DFT results

Formula & Space group & Functional & Shear modulus [GPa] & Young's modulus [GPa] & Poisson's ratio (μ) & ρ$_{calc}$ [g/cm³] & K [GPa] & Universal anisotropy factor A$_U$ & observed \\
\hline
hexagonal Na$_3$Sb & - & r2SCAN+rVV10 & 14.4 & 35.5 & 0.23 & 2.75 & 21.8 & 0.69 & density = 2.67 g/cm³ (hexagonal, calculated from crystal structure) \\
Ti2Pd2Zn3 & C2/m & r2SCAN & 53.3 & 140 & 0.32 & 7.87 & 125 & 1.0 & - \\